HfZr5C3N3 (Cm) ((001) plane strained biaxially by -1.2%) was studied in LAK, where its average DOS within approximately ±0.4 eV of the Fermi level equals 0.264 states/eV per atom. Within N12, Sc6AlN7 (I4/mmm) (under 3 GPa) is found to have an average DOS within approximately ±0.4 eV of the Fermi level of 0.035 states/eV per atom. Within HSEsol, Hf3Nb3Ru4Ir2 (P4/mmm) (fixed Hf3Zr3Ru4Ir2 cell) is found to have an average DOS within approximately ±0.4 eV of the Fermi level of 0.827 states/eV per atom. Within HSE06 hybrid DFT, TaRuP (Pnma) is found to have an average DOS within approximately ±0.4 eV of the Fermi level of 0.185 states/eV per atom.